First-principles data

Crystal  Space group  Functional  Remark  Mixing energy relative to LuAlO3 and InAlO3 in the R3c structure [meV atom⁻¹]
LuInAl2O6  R3  BLYP+D3  doubtful: it includes the strain energy of another functional's geometry  0.669